Calculated properties

r2SCAN gives neutral V_Sc (site 2 of 2) in Sc4In3N7 [Immm] (supercell of 28 atoms) a net spin magnetic moment per cell of 2.972 μ_B and a highest spin magnetic moment among all atomic sites of 0.452 μ_B.

LDA predicts that neutral H_i in ordered Rb1.5K0.5ZnGe [Pm] (supercell of 32 atoms) (remark: doubtful) has a net spin magnetic moment per cell of 0.000 μ_B and a highest spin magnetic moment among all atomic sites of 0.000 μ_B.

HSE12s predicts that neutral Vac_Al (next to 6 Al and 6 Hf) in Hf3VAl2C2 [P3m1] (supercell of 32 atoms) (remark: doubtful) has a net spin magnetic moment per cell of 4.293 μ_B.

SCAN predicts that Pt_Ta in cubic double perovskite strontium aluminum tantalate (substitution level 1/4) has a net spin magnetic moment per cell of 1 μ_B and a highest spin magnetic moment among all atomic sites of 0.363 μ_B.

r²SCAN+D4 gives neutral V_Cd in K4CdBi2 [R-3m] (supercell of 28 atoms) a net spin magnetic moment per cell of 0.000 μ_B and a highest spin magnetic moment among all atomic sites of 0.000 μ_B.

r2SCAN gives Mn substituting for Cu in Cu2ZnSnS4 [I-42m] (1 in 8) (remark: doubtful: the moment doesn't fit the electron count, so bands are partly filled on this k-mesh) a net spin magnetic moment per cell of 4.668 μ_B and a highest spin magnetic moment among all atomic sites of 4.273 μ_B.

OFR2 gives Ag substituting for In in Ni3In [P63/mmc] (1 in 6) (remark: doubtful) a net spin magnetic moment per cell of 5.14 μ_B.

HSE06 predicts that C_N in a sheet of zirconium chloronitride (substitution level 1/8) (remark: doubtful) has a net spin magnetic moment per cell of 0.500 μ_B and a highest spin magnetic moment among all atomic sites of 0.258 μ_B.

SCAN predicts that a neutral Sc vacancy in thortveitite (Sc2Si2O7) [C2/m] (33-atom cell) has a net spin magnetic moment per cell of 3 μ_B and a highest spin magnetic moment among all atomic sites of 0.582 μ_B.

AK13 predicts that Hg_Ag (site 2 of 2) in Sc3PdAg3O8 [C2/m] (substitution level 1/6) has a net spin magnetic moment per cell of 1 μ_B and a highest spin magnetic moment among all atomic sites of 0.301 μ_B.

vdW-DF-cx gives W_In in chalcopyrite silver indium disulfide (substitution level 1/8) a net spin magnetic moment per cell of 1.073 μ_B and a highest spin magnetic moment among all atomic sites of 0.671 μ_B.

WC predicts that neutral V_Zn (site 3 of 4) in Cd3Zn4O7 [Cm] (supercell of 28 atoms) has a net spin magnetic moment per cell of 1.912 μ_B and a highest spin magnetic moment among all atomic sites of 0.430 μ_B.

r2SCAN predicts that Co_Cu in Ba2IrCuO6 [Fm-3m] (substitution level 1/4) (remark: doubtful) has a net spin magnetic moment per cell of 18 μ_B and a highest spin magnetic moment among all atomic sites of 2.846 μ_B.

PBEsol+SOC gives neutral V_In (site 5 of 5) in ordered InP0.4As0.6 [Cm] (supercell of 30 atoms) (remark: doubtful: the moment doesn't fit the electron count, so bands are partly filled on this k-mesh) a net spin magnetic moment per cell of 0.748 μ_B, a highest spin magnetic moment among all atomic sites of 0.218 μ_B and a magnitude of the largest atomic orbital magnetic moment of 0.002 μ_B.

PBEsol gives N_O in SrCa2TeO6 [R-3] (substitution level 1/18) a net spin magnetic moment per cell of 1 μ_B and a highest spin magnetic moment among all atomic sites of 0.638 μ_B.

r2SCAN gives Br_O in nickel orthogermanate [Fd-3m] (substitution level 1/16) a net spin magnetic moment per cell of 15 μ_B and a highest spin magnetic moment among all atomic sites of 1.669 μ_B.